{"compound": "CsNaHgS2", "space_group": "I-4m2", "method": "DFT-r2SCAN", "mean electron mass [m_e]": 0.24}
{"compound": "Mg₂N₂Ni", "space_group": "Fmmm, no. 69", "method": "DFT-HSE06", "energy of formation [eV/atom]": -0.5}
{"compound": "ordered W₀.₅Mo₀.₅Ge₀.₅Si₁.₅", "space_group": "P4/mmm, no. 123", "method": "DFT-HSE06", "density of states within about 0.4 eV of the Fermi level [states/eV per atom]": 0.063}
{"compound": "ordered In₀.₅Ga₀.₂₅Al₀.₂₅P₀.₅As₀.₅", "space_group": "Cm, no. 8", "method": "DFT (LDA)", "energy of mixing from In3AlP2As2 and Ga3AlP2As2 in the Cm structure [meV/atom]": 21.07}
{"compound": "CoNiTe4", "space_group": "P2/m", "method": "PBEsol+SOC", "density of states within about 0.4 eV of the Fermi level [states/eV per atom]": 0.501}
{"compound": "Cs₂S₃Si", "space_group": "C2/m, no. 12", "system": "-2.25% strain applied along the [010] axis", "method": "r2SCAN+D4", "remark": "without LO-TO splitting", "top optical phonon [cm-1]": 585}
{"compound": "O₅TaV", "space_group": "C2/c, no. 15", "method": "DFT-HSE06", "mean distance from the Ta site to its 6 nearest neighbours [Å]": 1.975}
{"compound": "CaMoO₆Sr₂", "space_group": "C2/m, no. 12", "method": "optB86b-vdW", "mean electron mass [m_e]": 0.98}
{"compound": "BaNiO₃", "space_group": "P6₃mc, no. 186", "system": "-1% isotropic strain within the (0001) plane", "method": "DFT-PBEsol", "energy relative to the unstrained cell [meV/atom]": 1.815, "mean in-plane stress, positive in tension [GPa]": -2.290}
{"compound": "InOScSe₂", "space_group": "P4/nmm, no. 129", "method": "DFT-PBEsol", "volume [Å³/atom]": 20}
{"compound": "F₂Fe₂OPb₂S₂", "space_group": "I4/mmm, no. 139", "system": "-2% isotropic strain within the (001) plane", "method": "BEEF-vdW", "density of states within about 0.2 eV of the Fermi level [states/eV per atom]": 0.367, "spin polarisation near the Fermi level [%]": -49.50, "largest spin moment on one atom [μB]": 3.385, "energy relative to the unstrained cell [meV/atom]": 7.078, "mean in-plane stress, positive in tension [GPa]": -3.226}
{"compound": "AgHgPSe₄", "space_group": "Pc, no. 7", "method": "DFT-r2SCAN", "static permittivity": 14}
{"compound": "Ta2CuAl5", "space_group": "P4/mmm", "method": "PET-OMAD-S (machine-learned potential)", "volume [Å³/atom]": 15}
{"compound": "zinc-blende TeZn", "system": "pressurized to 4 GPa", "method": "DFT-HSE06", "theoretical smallest direct gap [eV]": 2.603, "experiment": "TeZn (F-43m) at ambient pressure: band gap = 2.26 eV (298 K)"}
{"compound": "Ba₃O₉Y₄", "space_group": "R-3, no. 148", "method": "DFT-r2SCAN", "energy of formation [eV/atom]": -3.5}
{"compound": "AlGa₂Ta", "space_group": "I-4m2, no. 119", "method": "SevenNet-l3i5 (machine-learned potential)", "lowest optical phonon at the zone centre (negative if imaginary) [cm⁻¹]": 108.6}
{"compound": "AuIn", "space_group": "C2/m, no. 12", "method": "DFT (LDA)", "density of states within about 0.2 eV of the Fermi level [states/eV per atom]": 0.353, "mean Fermi velocity [10⁵ m/s]": 12.75}
{"compound": "Mg₂NbO₆Y", "space_group": "R3, no. 146", "method": "SevenNet-0 (machine-learned potential)", "elastic constant C44 [GPa]": 65.86, "Poisson's ratio (Hill average)": 0.297, "longitudinal speed of sound in a polycrystal [km/s]": 7.041, "transverse speed of sound in a polycrystal [km/s]": 3.784, "elastic Debye temperature [K]": 547.9}
{"compound": "Ti2InC", "space_group": "P63/mmc", "system": "-1.5% uniaxial strain along [0001]", "method": "PBEsol+DMFT", "largest lasting moment of a d shell in the paramagnet [μB]": 0.066, "largest instantaneous moment of a d shell [μB]": 1.557, "mass enhancement of the quasiparticles": 1.114}
{"compound": "ordered Sr₂Zn₀.₅Cd₀.₅Bi₂", "space_group": "Cm, no. 8", "system": "+3.6% biaxial strain in (001), no Poisson relaxation", "method": "DFT-PBEsol", "remark": "without LO-TO splitting", "top optical phonon [cm-1]": 141}
{"compound": "F₄Ge", "space_group": "I-43m, no. 217", "system": "pressurized to 6 GPa", "method": "rVV10", "volume [Å³/atom]": 13}
{"compound": "Ba₂PbSSe₃Sn", "space_group": "Pm, no. 6", "system": "fixed Ba₂CaSnSe₃S cell", "method": "DFT-PBEsol", "lowest optical phonon at the zone centre (negative if imaginary) [cm⁻¹]": 21.42}
{"compound": "As₂CuIn₃S₂", "space_group": "P-4m2, no. 115", "system": "fixed CuIn₃P₂S₂ cell", "method": "DFT-PBEsol", "remark": "without LO-TO splitting", "top optical phonon [cm-1]": 314}
{"compound": "Al₆MoZr", "space_group": "P4/mmm, no. 123", "method": "HISS", "theoretical band gap [eV]": 0.0}
{"compound": "BiClI₅In₂K", "space_group": "P1, no. 1", "method": "HISS", "lowest optical phonon at the zone centre (negative if imaginary) [cm⁻¹]": 28.01}
{"compound": "ordered CaSi₀.₅Ge₀.₅O₃", "space_group": "Fm-3m, no. 225", "method": "r2SCAN+D3(BJ)", "mean electron mass [m_e]": 0.32}
{"compound": "L12 Fe₃Ga", "system": "+1% isotropic strain within the (001) plane", "method": "vdW-DF2", "lowest optical phonon at the zone centre (negative if imaginary) [cm⁻¹]": 155.2}
{"compound": "NiPd₇", "space_group": "Fm-3m, no. 225", "method": "HISS", "bulk modulus [GPa]": 196}
{"compound": "alpha-N₄Si₃", "space_group": "P31c, no. 159", "system": "+4.5% biaxial strain in (11-20), no Poisson relaxation", "method": "PET-OMat-S (machine-learned potential)", "energy relative to the unstrained cell [meV/atom]": 66.29, "mean in-plane stress, positive in tension [GPa]": 20.30}
{"compound": "AgAl₂Cu₂", "space_group": "P3m1, no. 156", "method": "DFT-PBEsol", "remark": "without LO-TO splitting", "top optical phonon [cm-1]": 346}
{"compound": "Al₃GaIn₂N₆", "space_group": "P3m1, no. 156", "method": "SOGGA", "volume [Å³/atom]": 12}
{"compound": "BrIPb", "space_group": "R-3m, no. 166", "system": "pressurized to 2 GPa", "method": "r2SCAN+D3(BJ)", "volume [Å³/atom]": 36}